Computed values

Q: What does LDA give for Mg3SeTe2 in I-4m2, tetragonal?
A: The volume is 30.5 Å³/atom.

Task: estimate the GGA-PBEsol result for As2FeAlO6 in R3m.
Answer: a-axis lattice constant 5.421 Å, c 14.25 Å, calculated density 4.515 g/cm3 and average nearest-neighbour interatomic distance 1.848 Å

Q: What does LAK give for CrWN2 in Imm2, orthorhombic?
A: The average DOS within approximately ±0.2 eV of the Fermi level is 0.372 states/eV per atom, the Fermi-surface average of v_F is 2.434 10⁵ m/s, the spin polarization around the Fermi energy is 88.36 % and the maximum site-projected spin moment is 2.497 μ_B.

Q: What does PET-OMat-S (machine-learned potential) give for GeNiSi in F-43m, cubic?
A: The bulk elastic modulus is 131 GPa.

Q: What does GGA-PBE give for YInN2 in P4/mmm, tetragonal?
A: The bulk elastic modulus is 151 GPa.

Q: What does LDA give for ordered Sc0.75Al0.25N in Cmmm, orthorhombic (remark: without LO-TO splitting)?
A: The highest phonon wavenumber at q = 0 (without LO–TO splitting) is 708 cm-1.

Task: estimate the GGA-PBE result for La2YAl3O9 in Cmmm, orthorhombic.
Answer: a-axis lattice constant 5.347 Å, unit cell dimension b 16.03 Å, c 3.778 Å, calculated density 6.069 g/cm3 and average nearest-neighbour interatomic distance 2.037 Å

Task: estimate the GGA-PBE result for Ir5Sn7 in I4mm, tetragonal (-1.5% biaxial strain in the (001) plane).
Answer: volume 20.1 Å³/atom